Simulation summary

According to LAK on r2SCAN geometries, an O atom (bonded to 1 In and 2 Ga; 2.98 Å from the defect) at an O vacancy holding one H (charge +1; as H on metal; the missing O was bonded to 1 Ga and 2 Zn; nearest metals Ga at 1.8 Å, Zn at 2.1 Å, Zn at 2.8 Å, In at 3.1 Å and Ga at 3.7 Å) in low-density a-InGaZnO4 (ρ = 4.75 g/cm³) (remark: such values missed their lab check; a learned potential made the glass) has a ¹⁷O quadrupolar coupling constant C_Q of 3.99 MHz.